| formula | space group | case | method | remark | result | measured |
|---|---|---|---|---|---|---|
| Rh5Ni4 | I4/mmm | (001) surface, 3.6 Å film | HSE06 | doubtful | density of states within about 0.2 eV of the Fermi level 0.291 states/eV per atom | - |
| (100)-oriented NbPd4 surface | I4/m | 6.2 Å slab | vdW-DF3-opt2 | - | work function 4.82 eV | - |
| (11-20)-oriented MgCd2S2Te surface | P3m1 | 10.6 Å slab | HISS+SOC | - | electron affinity 3.59 eV | - |
| NbRu3Si2 | P4/mmm | W substituting for Nb, on 1 of 4 sublattice sites | SOGGA | doubtful: it includes the strain energy of another functional's geometry | substitution energy 0.44 eV | - |
| BiSb3SeTe5 | - | sheet | PBEsol+D3 | doubtful | ionization energy 5.11 eV | - |
| (110)-oriented Ag2In3 surface | C2/m | 9.0 Å slab | HSE06 | - | theoretical band gap 0.00 eV | - |
| ScZr4In5 | P4/mmm | (110) surface, 8.8 Å film | GGA-PBEsol | - | work function 3.90 eV | - |
| Ti2InAl | P4/mmm | - | r2SCAN+rVV10+SOC | - | volume 17.3 Å³ per atom | - |
| zinc-blende beryllium monosulfide | - | - | r²SCAN | - | lattice constant a 4.869 Å | a = 4.865 Å (sphalerite, 298 K) |
| Ga5Al2N5P2 | P1 | neutral Ga-on-Al antisite (3-fold site), 28-atom cell | r²SCAN | - | mean outward shift of the defect site's first shell of neighbours 0.052 Å; largest shift of a host atom 0.056 Å | - |
| Fe6Co | I4/mmm | - | BEEF-vdW | - | density of states within about 0.2 eV of the Fermi level 0.752 states/eV per atom; spin polarisation near the Fermi level 31.74 %; largest spin moment on one atom 2.570 μB | - |
| Y4Ge2N | I4/mmm | - | optB88-vdW | doubtful: it includes the strain energy of another functional's geometry | formation energy -1.12 eV per atom | - |